Calculations on a Ga atom (neighbours O at 1.81, 1.83 and 1.91 Å; H at 1.52 Å; nearest metal In at 3.01 Å; 1.52 Å from the defect) at an O vacancy with one H 3.5 Å away (charge -1; as H on metal; the missing O was bonded to 1 In, 1 Ga and 1 Zn; the metals nearest to the vacant site are Zn at 1.7 Å, In at 1.9 Å, In at 2.4 Å, Zn at 3.3 Å and In at 3.4 Å) in amorphous phase of In-Ga-Zn-O with 2:1:2 cation stoichiometry with LAK ΔSCF on r2SCAN geometries (remark: not checked against measurements; a learned potential made the glass; it may ionize in a larger cell; metals trap two of the electrons, and in HSE06 such forms are almost never as stable as charge +1; without the cell's charged background, about 0.2 eV higher per unit of positive charge) yield a Ga 2p binding energy relative to the average for gallium in the defect-free film of 0.09 eV. With r2SCAN ΔSCF on r2SCAN+rVV10 geometries, we obtain for a Si atom (in SiH4, which has no bond to the surface; bonded to 4 H) of reacted Si2H6 (split into H3OSi (with OH from the slab, on Ge) and H4Si (with no bond to the surface)) on Ge(100)-(2×1), with one OH and one H on each dimer, and every OH on the same side of the row (coverage 0.78 per nm²) (remark: not checked against measurements; other products may be lower) a Si 2p3/2 XPS chemical shift referenced to the Si atom bonded to Si and 3 H in the free Si2H6 molecule of -1.18 eV, an initial-state Si 2p3/2 binding energy shift with respect to Si bound to 3 H and another Si in gaseous Si2H6 of -0.10 eV and a ΔBE_final-state(Si 2p3/2) vs. Si bonded to 3 H and Si in Si2H6(g) of -1.08 eV. Calculations on gaseous CrCp(OH)⁺ (quartet, cation of: (cyclopentadienyl)(hydroxo)chromium) with ωB97X-D3(BJ) yield a shortest center-to-ligand Cr-C distance of 2.173 Å, a maximum centre-to-ligand Cr–C distance of 2.219 Å, an internuclear separation R(Cr–O) of 1.719 Å and a Cp(centroid)–Cr–O angle of 162 °. Calculations on an Ag_In center in ordered In0.25Al0.75P (space group P-43m, no. 215) (an ordered alloy) with HSE06 yield a 0–0 transition energy for electron capture starting from charge state -1 of 1.18 eV, a Franck-Condon shift d_FC for capture of an electron by a center of charge -1 of 0.20 eV, an average vibrational quantum for electron capture by a centre of charge -1 of 37 meV, a lower-bound estimate of the Huang–Rhys parameter S for electron trapping in charge state -1 of 5.5, a classical barrier for nonradiative electron capture in the -1 charge state of 1.19 eV and a PL band maximum ħω_max for radiative capture of a CBM electron in charge state -1 of 0.98 eV. With r2SCAN on HSE06 geometries, we obtain for the Ta_Zr–H_i center in m-zirconia (charge -1, spin 1/2, about C1 symmetry, nucleus: O with 3 Zr at 2.14 to 2.23 Å and 1 Ta at 2.23 Å, 2.23 Å from the atom with the most spin) (remark: in a test radical the isotropic part was over 25% off the all-electron value) a ¹⁷O isotropic hyperfine coupling constant of -2.99 MHz and an anisotropic ¹⁷O hyperfine coupling constant b (A∥ = a + 2b) of -3.09 MHz. With ωB97M-V//r2SCAN+rVV10, we obtain for the reaction Zr* + 4 F* + 4 Zn(C2H5)2(g) → Zr vacancy + Zr(C2H5)4(g) + 4 ZnF(C2H5)(g) at a top Zr atom (originally bonded to 6 F) on amorphous ZrF4 (1.39 nm² cell) (remark: r2SCAN+rVV10 missed its lab check on which materials etch; one site of one small amorphous model) an overall reaction energy, normalised to the number of atoms removed of 8.12 eV. With r2SCAN+rVV10, we obtain for a Br atom (bonded to Ti, and to 2 Mo of the surface; one of 2 alike) of intact adsorbed TiBr4 on clean (110) surface of molybdenum (coverage 0.89 per nm²) (remark: partly dissociated, with a bond stretched by over 18%; at best metastable, as a reacted form is lower) a bromine–titanium bond length of 2.61 Å, a minimum adsorbate–substrate bond length d(Br–Mo) of 2.74 Å, a longest Br–Mo bond length to the surface of 2.88 Å and a height along the surface normal, measured from the adsorbate-free slab's topmost heavy atom of 2.5 Å. Calculations on the Be_Ga–Sn_Ga center in β-gallium oxide (charge 0, on the Ga site with 4 O at 1.84 to 1.87 Å and the Ga site with 6 O at 1.94 to 2.08 Å, atom: Be with 4 O at 1.62 to 1.91 Å, part of the defect) with HSE06 ΔSCF on r2SCAN geometries (remark: such values missed their lab check, which had only other elements) yield a Be 1s BE shift referenced to the beryllium-on-gallium defect with charge -1 of 0.33 eV. With r2SCAN, we obtain for an Al vacancy with added H near the interface of amorphous Al2O3 on amorphous InGaZnO4 (1.8 Å into the amorphous Al2O3 from interface 1) (remark: one site in one model; this method missed its lab check) an O-H bond distance, charge state -2 of 0.989 Å, a ν̃_harm(O-H), charge state -2 of 3265 1/cm, an anharmonic O–H stretching frequency, charge state -2 of 2940 1/cm, a harmonic O–D stretching frequency, charge state -2 of 2377 1/cm and an anharmonic O-D stretch wavenumber at charge state -2 of 2208 1/cm. With rev-vdW-DF2, we obtain for a single Nb adatom on bare InP(110) (remark: the same calculation in r2SCAN+rVV10 missed its lab check on metal adatoms; the adatom is only metastable, as it can enter the surface; a lower site may have been missed; the adatom is metastable, as it's lower once it enters or rearranges the surface; it lies within the top layers, so is no ordinary adatom) an energy of adsorption from the free atom (negative for stable adsorption) of -4.473 eV. Calculations on an added argon atom in amorphous Ru50Ta50 (in one cell, at the most stable site, with nearby atoms Ta 2.47, Ta 2.49, Ru 2.60, Ta 2.70, Ta 3.08 Å away) with r2SCAN (remark: a learned potential made the glass) yield a net Bader charge of the argon atom of -0.28 e, an approximate partial atomic volume of argon of 23.6 Å3 and a largest shift in a host atom's position (one tantalum atom) of 1.11 Å. Calculations on CH2CO adsorbed on the Al/Ru termination of RuAl(110) with rev-vdW-DF2 (remark: some starts fell apart, so it may be short-lived) yield a d_C–O of the adsorbed species of 1.36 Å. Calculations on B on Mg's site next to a vacancy of O in MgO (space group Fm-3m) (charge 0, spin 1/2, about Cs symmetry) with PBEsol on HSE06 geometries yield an integrated spin density summed over all B sites of 0.50 electrons, an integrated spin density summed over all Mg sites of 0.25 electrons and an integrated spin density summed over all O sites of 0.25 electrons. Calculations on an O atom (neighbours Ga at 1.84 Å (which has 5 O), Zn at 1.87 Å (4 O), Zn at 1.89 Å (4 O)) in amorphous phase of In-Ga-Zn-O with 2:1:1 cation stoichiometry (defect-free, quenched sample 6, 1 eV broadening, energy scale calibrated to ZnO's measured peak) with r2SCAN with a full core hole (remark: such values missed their lab check; a learned potential made the glass) yield an oxygen K-edge photoabsorption onset (defined by σ reaching 0.25 Mb) of 532.73 eV, an O K-edge XAS intensity-weighted average energy (IWAE, 528–548 eV) of 538.94 eV, an O K-edge NEXAFS peak position (1st of 3) of 534.9 eV, an O K-edge XAS peak position (peak 2 of 3) of 537.4 eV and an O K-edge absorption peak energy (3rd of 3 peaks) of 542.2 eV. Calculations on the reaction O-H* + WF6 → O-WF5* + HF (first ligand exchange) on 4H-SiC(0001), with one OH on each top Si atom (0.98 nm² cell) with transition-state theory on RPBE//r2SCAN+rVV10 (remark: r2SCAN+rVV10 missed its lab check on barriers; a lower path may exist; on the hexagonally stacked one of this polytype's two terraces) yield a log10 of the reaction rate per free site in s⁻¹ from the gas at 1 Torr and 100 °C of -27.3, a log10 of the reaction rate per free site in s⁻¹ from the gas at 1 Torr and 200 °C of -21.6, a log10 of the reaction rate per free site in s⁻¹ from the gas at 1 Torr and 300 °C of -17.8 and a log10 of the reaction rate per free site in s⁻¹ from the gas at 1 Torr and 400 °C of -15.2. With PBEsol on r2SCAN geometries, we obtain for an Ir_Zr center in zirconium carbide (ZrC) (space group Fm-3m, no. 225) (rich limits set by the pure elements or spontaneous vacancies, ignoring other compounds) (remark: not checked against measurements) a defect formation energy of dissolved Ir, Zr-rich chemical potentials, bulk Ir reference of 3.59 eV and a defect formation energy of dissolved Ir, C-rich chemical potentials, bulk Ir reference of 2.63 eV. Calculations on the etch step O3(g) → O (on 1 S) + O2 (near the surface, with no covalent bond to it) (O3 breaking its O-O bond) on monolayer MoS2 (1.40 nm² cell) with r2SCAN+rVV10 (remark: not checked against measurements; a spin crossing wasn't calculated; its electronic state is in doubt) yield a transition-state energy relative to the final state, E_TS − E_FS of 2.81 eV. Calculations on (0001)-oriented wurtzite Al0.67Sc0.33N between shorted (110)-oriented molybdenum electrodes (8 cation planes thick, ordered alloy with zigzag chains of the rarer cation, bcc Mo strained to fit the film, abrupt single-domain model, with Al in place of all the outermost cations at its top interface, polarized away from the top interface, planes counted from the interface that the polarization points away from) with r2SCAN+rVV10 (remark: not checked against measurements) yield a local cation–anion polar displacement normal to the interface at cation plane 1 of 0.48 Å, a local cation–anion polar displacement normal to the interface at cation plane 2 of 0.51 Å, a local cation–anion polar displacement normal to the interface at cation plane 3 of 0.53 Å, a local cation–anion polar displacement normal to the interface at cation plane 4 of 0.52 Å, a local cation–anion polar displacement normal to the interface at cation plane 5 of 0.52 Å and a local cation–anion polar displacement normal to the interface at cation plane 6 of 0.52 Å. With transition-state theory with Eckart tunneling on r2SCAN-D4//ωB97X-D3(BJ), we obtain for MoBr4 + SiH2I2 → MoBr3I + SiH2BrI (gas-phase ligand exchange) (remark: not checked against measurements) a base-10 logarithm of the limiting high-pressure rate constant k_∞ in cm³ molecule⁻¹ s⁻¹ at 100 °C of -25.1, a base-10 logarithm of the limiting high-pressure rate constant k_∞ in cm³ molecule⁻¹ s⁻¹ at 200 °C of -23.0, a base-10 logarithm of the limiting high-pressure rate constant k_∞ in cm³ molecule⁻¹ s⁻¹ at 300 °C of -21.6 and a base-10 logarithm of the limiting high-pressure rate constant k_∞ in cm³ molecule⁻¹ s⁻¹ at 400 °C of -20.5. With RPBE//r2SCAN+rVV10, we obtain for the etch step (*N)2(*NH)SiF + HF(g) → (*N)2SiF2···*NH2 (HF adding across the Si-N back bond (to *NH); biaxially strained by +2%) on β-Si3N4(0001) (NH2: 6.0 nm⁻², NH: 6.0 nm⁻²) (1.56 nm² cell) (remark: not checked against measurements) an adsorption energy of the pre-reaction complex (negative if exothermic) of -0.43 eV. With LAK on r2SCAN geometries, we obtain for an H atom (of a hydroxyl; nearest O at 1.008 and 1.65 Å; its O has Zn at 1.98 Å (which has 4 O), Zn at 2.02 Å (4 O), Zn at 2.03 Å (4 O)) at interstitial H (charge +1; as a hydroxyl; nearest metals Zn at 2.4 Å, Zn at 2.5 Å, Zn at 2.5 Å, Zn at 2.6 Å and Zn at 2.6 Å) in a-Ga-Zn-O (cation ratio Ga:Zn = 1:5) (remark: such values missed their lab check, which had only other elements; a learned potential made the glass) a C_Q(²H) of 0.172 MHz and an EFG tensor asymmetry of 0.03. With TASK, we obtain for an O vacancy with added F near the interface of Al2O3 on cation-terminated In0.5Ga0.5As(001) (0.1 Å into the In0.5Ga0.5As from interface 1, the upper cation-terminated (001) face of In0.5Ga0.5As against Al2O3) (remark: one site in one model; shallow levels aren't counted; includes a wider rearrangement of the stack) a thermodynamically stable charge state for all Fermi levels in the In0.5Ga0.5As gap of 1 e. With rev-vdW-DF2 on r2SCAN+rVV10 geometries, we obtain for the reaction Se-Se + H2 → Se-H + H-Se of one molecule with one Se-Se bond in a-GeSe2 (at one 2.31 Å bond picked for a low transition state and for a low product, with the attacked Se bonded to 1 Se and 1 Ge, and the leaving Se to 1 Se and 1 Ge at an angle of 100° to the bond) (remark: not checked against measurements; a learned potential made the glass) a pre-reactive complex energy relative to the separated reactants (free molecule and empty glass) of -0.11 eV. With HSE06, we obtain for a Cl_i center in ferroelectric lithium niobate (remark: a lower state may be missing; a further charge may be stable; this method missed its lab check) a lower limit of the stable charge states of -1 e. Calculations on the reaction Si-O + HBr → Si-Br + H-O of one molecule with one Si-O bond in fluorosilicate glass (SiOF) with 7 atomic percent fluorine (model composition Si36F8O68) (at one 1.62 Å bond picked for a low transition state, with the attacked Si bonded to 1 F and 3 O, and the leaving O to 2 Si at an angle of 122° to the bond) with PBE0-D3(BJ) on r2SCAN+rVV10 geometries (remark: the glass is a bond-switching model; the attacked bond doesn't fully break) yield a calculated transition-state band gap at Γ of 6.45 eV and a calculated Γ-point electronic gap of the cell in the reaction's final state of 7.25 eV. Calculations on the reaction TiCpCl3* + H* → TiCl3* + CpH* on Al-terminated γ-TiAl(110) precovered with 6.6 H per nm² (1.37 nm² cell) with RPBE//rev-vdW-DF2 (remark: the layer rearranges into a lower form than its reference; the clean surface's value is doubtful; it binds differently on the clean surface) yield a transition-state energy relative to that on the clean surface, both referenced to the gas phase of -0.15 eV. With r2SCAN on HSE06 geometries, we obtain for the Ca_Al–Ge_Al center in alpha-alumina (space group R-3c, no. 167) (charge +1, spin 1/2, about C1 symmetry, nucleus: O with 3 Al at 1.86 to 1.94 Å, 1 O at 2.12 Å and 1 Ca at 2.14 Å, 2.12 Å from the atom with the most spin) (remark: in a test radical the isotropic part was over 25% off the all-electron value) a ¹⁷O isotropic hyperfine coupling constant of -84.7 MHz and an anisotropic ¹⁷O hyperfine coupling constant b (A∥ = a + 2b) of -68.0 MHz. With PBE0-D3(BJ)/SMD//B3LYP-D4 with no outer waters and a literature proton hydration energy, we obtain for the aqueous equilibrium [Ce(C2H3O2)2(H2O)6]⁺ ⇌ [Ce(C2H3O2)2(OH)(H2O)3] + 2 H2O + H⁺ (ligand, in any protonation state: acetate) (remark: the same calculation in ωB97M-V/SMD missed its lab check; the method's mean absolute error on like measurements is 4.1 log units) an acid ionization constant (pK_a) at 25 °C of 11.2. With rev-vdW-DF2, we obtain for an ordered monolayer of the phosphonic acid C6H7O3P (R-PO(OH)2 → RPO3H* + ½ H2, R = phenyl) on (111) face of bare aluminum (4.15 molecules per nm², 2 per cell) a mean count of surface attachment bonds of 2 per molecule and an average adsorbate–substrate bond length d(O–Al) of 1.94 Å. With r2SCAN+rVV10, we obtain for wurtzite GaN co-doped with Sr (25% of cation sites) and Zr (25% of cation sites) (stress-free, one quasi-random Ga24Sr12Zr12N48 cell, uniform polarization reversal through the layered hexagonal structure) a V_TS per cation of 28.37 Å3, a c/a ratio at the saddle point of 1.274 and a calculated E_gap (at the transition state) of 1.5 eV. Calculations on an In atom (bonded to 6 O; 2.74 Å from the defect) at interstitial H (charge +1; as a hydroxyl; nearest metals Zn at 2.4 Å, Zn at 2.5 Å, In at 2.5 Å, Ga at 2.7 Å and In at 2.7 Å) in amorphous In-Ga-Zn oxide (In:Ga:Zn = 2:1:3) with LAK on r2SCAN geometries (remark: such values missed their lab check, which had only other elements; a learned potential made the glass; includes a lasting rearrangement of the glass) yield a C_Q(¹¹⁵In) of 213 MHz. Calculations on Nb in place of one Cu atom 1.8 Å below the Cu(100) surface with r2SCAN+rVV10 on rescaled rev-vdW-DF2 geometries (remark: the same calculation in rev-vdW-DF2 missed its lab check on pure metals) yield a substitution energy E_sub (Nb on the Cu site, elemental solid reference states) of 1.16 eV and a solute segregation energy (zero at the corresponding site 5.4 Å deep, negative where this site is more stable) of -0.08 eV.